DFT results

monoclinic Hf2Nb3P2 (C2/m)
functional: r2SCAN
remark: metallic, and in good metals electrons carry most of the heat
bulk/shear modulus ratio: 2.07
longitudinal sound velocity: 5.54 km s⁻¹
shear sound velocity: 3.00 km s⁻¹
mean sound velocity v_m: 3.35 km s⁻¹
θ_Debye: 385 K
minimum lattice thermal conductivity: 0.96 W/m-K

α-bismuth octaborate
functional: r2SCAN
bulk/shear modulus ratio: 1.35
longitudinal sound velocity: 3.73 km s⁻¹
shear sound velocity: 2.28 km s⁻¹
mean sound velocity v_m: 2.52 km s⁻¹
θ_Debye: 327 K
minimum lattice thermal conductivity: 0.88 W/m-K

margarosanite (Ca2PbSi3O9)
functional: r2SCAN
bulk/shear modulus ratio: 1.76
longitudinal sound velocity: 5.36 km s⁻¹
shear sound velocity: 3.05 km s⁻¹
mean sound velocity v_m: 3.39 km s⁻¹
θ_Debye: 428 K
minimum lattice thermal conductivity: 1.1 W/m-K

monoclinic LaMg11Zn (C2/m)
functional: r2SCAN
remark: metallic, and in good metals electrons carry most of the heat
bulk/shear modulus ratio: 1.32
longitudinal sound velocity: 5.72 km s⁻¹
shear sound velocity: 3.51 km s⁻¹
mean sound velocity v_m: 3.87 km s⁻¹
θ_Debye: 405 K
minimum lattice thermal conductivity: 0.87 W/m-K

rhombohedral CsMgH3 (R-3m)
functional: r2SCAN
bulk/shear modulus ratio: 1.24
longitudinal sound velocity: 4.03 km s⁻¹
shear sound velocity: 2.51 km s⁻¹
mean sound velocity v_m: 2.77 km s⁻¹
θ_Debye: 323 K
minimum lattice thermal conductivity: 0.77 W/m-K

MnAu7 (I4/mmm)
functional: r2SCAN
remark: metallic, and in good metals electrons carry most of the heat
bulk/shear modulus ratio: 5.44
longitudinal sound velocity: 3.26 km s⁻¹
shear sound velocity: 1.25 km s⁻¹
mean sound velocity v_m: 1.42 km s⁻¹
θ_Debye: 164 K
minimum lattice thermal conductivity: 0.48 W/m-K

HfZr2C2 (Immm)
functional: r2SCAN
remark: metallic, and in good metals electrons carry most of the heat
bulk/shear modulus ratio: 1.51
longitudinal sound velocity: 6.25 km s⁻¹
shear sound velocity: 3.71 km s⁻¹
mean sound velocity v_m: 4.11 km s⁻¹
θ_Debye: 491 K
minimum lattice thermal conductivity: 1.2 W/m-K

SrSiF6 (R-3)
functional: r2SCAN
bulk/shear modulus ratio: 1.21
longitudinal sound velocity: 2.96 km s⁻¹
shear sound velocity: 1.86 km s⁻¹
mean sound velocity v_m: 2.04 km s⁻¹
θ_Debye: 254 K
minimum lattice thermal conductivity: 0.65 W/m-K

tetragonal YMn2Ga2C (P4/mmm)
functional: r2SCAN
remark: metallic, and in good metals electrons carry most of the heat
bulk/shear modulus ratio: 1.50
longitudinal sound velocity: 5.81 km s⁻¹
shear sound velocity: 3.45 km s⁻¹
mean sound velocity v_m: 3.82 km s⁻¹
θ_Debye: 461 K
minimum lattice thermal conductivity: 1.2 W/m-K

K4BaV2S8 (Ibam)
functional: r2SCAN+rVV10
bulk/shear modulus ratio: 1.95
longitudinal sound velocity: 3.99 km s⁻¹
shear sound velocity: 2.20 km s⁻¹
mean sound velocity v_m: 2.45 km s⁻¹
θ_Debye: 244 K
minimum lattice thermal conductivity: 0.52 W/m-K

rhombohedral ScWF6 (R-3)
functional: r2SCAN+U
bulk/shear modulus ratio: 0.71
longitudinal sound velocity: 2.70 km s⁻¹
shear sound velocity: 1.89 km s⁻¹
mean sound velocity v_m: 2.05 km s⁻¹
θ_Debye: 247 K
minimum lattice thermal conductivity: 0.59 W/m-K

monoclinic HfTi5C3 (C2/m)
functional: r2SCAN
remark: metallic, and in good metals electrons carry most of the heat
bulk/shear modulus ratio: 1.71
longitudinal sound velocity: 7.43 km s⁻¹
shear sound velocity: 4.26 km s⁻¹
mean sound velocity v_m: 4.73 km s⁻¹
θ_Debye: 588 K
minimum lattice thermal conductivity: 1.5 W/m-K

rhombohedral Ca3LaPt8 (R3m)
functional: r2SCAN
remark: metallic, and in good metals electrons carry most of the heat
bulk/shear modulus ratio: 2.40
longitudinal sound velocity: 4.18 km s⁻¹
shear sound velocity: 2.16 km s⁻¹
mean sound velocity v_m: 2.42 km s⁻¹
θ_Debye: 270 K
minimum lattice thermal conductivity: 0.66 W/m-K

tetragonal CaCu2As2 (P4/nmm)
functional: r2SCAN
remark: metallic, and in good metals electrons carry most of the heat
bulk/shear modulus ratio: 2.52
longitudinal sound velocity: 4.75 km s⁻¹
shear sound velocity: 2.42 km s⁻¹
mean sound velocity v_m: 2.71 km s⁻¹
θ_Debye: 310 K
minimum lattice thermal conductivity: 0.79 W/m-K

monoclinic W2SeS3 (Pm)
functional: r2SCAN+rVV10
bulk/shear modulus ratio: 1.42
longitudinal sound velocity: 3.72 km s⁻¹
shear sound velocity: 2.24 km s⁻¹
mean sound velocity v_m: 2.48 km s⁻¹
θ_Debye: 278 K
minimum lattice thermal conductivity: 0.65 W/m-K

tetragonal CaIrAs (I41md)
functional: r2SCAN
remark: metallic, and in good metals electrons carry most of the heat
bulk/shear modulus ratio: 3.33
longitudinal sound velocity: 4.30 km s⁻¹
shear sound velocity: 1.99 km s⁻¹
mean sound velocity v_m: 2.24 km s⁻¹
θ_Debye: 242 K
minimum lattice thermal conductivity: 0.61 W/m-K